Simulation summary

cubic SnBaO3, -1.5% strain along the [001] axis, no transverse cell relaxation
functional: revPBE
remark: doubtful
harmonic mean of the directional hole effective masses: 1.039 m_e

orthorhombic WO3 [No. 63], ε_biax = +0.8% in the (010) plane
functional: vdW-DF-cx
remark: doubtful
harmonic mean of the directional hole effective masses: 1.587 m_e

Pb2HfZrO6 [P4mm], +2% biaxial strain in the (100) plane
functional: PBEsol
remark: doubtful
harmonic mean of the directional hole effective masses: 0.586 m_e

monoclinic SiO2 [No. 9]
functional: PBE
remark: doubtful
harmonic mean of the directional hole effective masses: 2.507 m_e

cubic K2TeBr6 [No. 225], P = 2 GPa
functional: PBE
harmonic mean of the directional hole effective masses: 1.516 m_e

monoclinic PtHfS4 [No. 10]
functional: PBE+rVV10L
harmonic mean of the directional hole effective masses: 0.576 m_e

rhombohedral Zn3Mg2S4Se [No. 160]
functional: PBE
harmonic mean of the directional hole effective masses: 0.410 m_e

tetragonal ScInN2 [No. 123]
functional: PBE
remark: doubtful
harmonic mean of the directional hole effective masses: 0.542 m_e

rhombohedral Sr2BN2Cl [No. 166]
functional: PBEsol
remark: doubtful
harmonic mean of the directional hole effective masses: 3.314 m_e

trigonal Be2ZnN2 [No. 164]
functional: rSCAN
harmonic mean of the directional hole effective masses: 0.612 m_e

HfZrSe4, sheet
functional: PBE
harmonic mean of the directional hole effective masses: 0.167 m_e

TiO2-B, uniaxially strained by -2% along [010]
functional: r2SCAN
remark: doubtful
harmonic mean of the directional hole effective masses: 3.894 m_e
measured: unstrained TiO2 (anatase, I41/amd): hole mass = 0.8 m_e

monoclinic Ge2N2O [No. 9], uniaxially strained by +1% along [010]
functional: WC
harmonic mean of the directional hole effective masses: 1.944 m_e

pyrite-type CdSe2 [No. 205]
functional: PBE
harmonic mean of the directional hole effective masses: 0.411 m_e

In2GaAlAs3P [Cm], +2.4% biaxial strain in the (001) plane
functional: r2SCAN
harmonic mean of the directional hole effective masses: 0.150 m_e

ScGaN2 [Cm], -2.25% biaxial strain in the (001) plane, other dimensions held
functional: LDA
harmonic mean of the directional hole effective masses: 0.531 m_e
strain energy per atom: 15.70 meV/atom
average in-plane stress (tensile positive): -9.467 GPa

cubic Pb3CdCs4Br12 [No. 229], ε_biax = +2.4% in the (001) plane
functional: r2SCAN
remark: doubtful
harmonic mean of the directional hole effective masses: 0.335 m_e

triclinic TiSi2GeO8 [No. 2], P = 16 GPa
functional: GLLB-SC
harmonic mean of the directional hole effective masses: 1.705 m_e

ScYO3 [P63/mmc]
functional: PBEsol
remark: doubtful
harmonic mean of the directional hole effective masses: 2.169 m_e

trigonal InScYN3 [No. 156], +1.2% shear deformation between [11-20] and [0001]
functional: LDA
remark: doubtful
harmonic mean of the directional hole effective masses: 0.517 m_e

rhombohedral MgSrS2 [No. 166]
functional: PBEsol
harmonic mean of the directional hole effective masses: 0.460 m_e

NaInGeS4 [P63], at 2 GPa
functional: LDA
remark: doubtful
harmonic mean of the directional hole effective masses: 1.495 m_e

Sb2Se2Te, sheet, +0.8% biaxial strain in its plane
functional: LDA
harmonic mean of the directional hole effective masses: 0.453 m_e
strain energy per atom: 0.965 meV/atom
average in-plane stress σ2D (+ tensile, − compressive): 0.734 N/m

Cs2LiScCl6 [R-3m]
functional: LDA
harmonic mean of the directional hole effective masses: 1.404 m_e

Ti2Si3C5 [R3m], on the lattice of Zr2Si3C5
functional: r2SCAN
harmonic mean of the directional hole effective masses: 0.726 m_e

tetragonal NbLuO4 [No. 115]
functional: PBE
harmonic mean of the directional hole effective masses: 1.525 m_e

Zn2SeTe [P2]
functional: PBEsol
harmonic mean of the directional hole effective masses: 0.114 m_e

hexagonal GaInS2 [No. 187]
functional: optB88-vdW
harmonic mean of the directional hole effective masses: 0.304 m_e
shear modulus (VRH average): 17.97 GPa
Hill Young's modulus EH: 44.71 GPa
stiffness matrix element C11: 85.15 GPa
stiffness matrix element C12: 25.36 GPa

tetragonal Zr2LaKO6 [No. 123]
functional: PBEsol
remark: doubtful
harmonic mean of the directional hole effective masses: 1.594 m_e

trigonal Al2YScO6 [No. 164], ε_biax = -2% in the (0001) plane
functional: LDA
harmonic mean of the directional hole effective masses: 1.181 m_e

trigonal ScLaO3 [No. 156]
functional: r2SCAN
harmonic mean of the directional hole effective masses: 2.034 m_e

monoclinic Hf5S6Se4 [No. 8], ε_biax = -2% in the (001) plane
functional: rev-vdW-DF2
harmonic mean of the directional hole effective masses: 0.273 m_e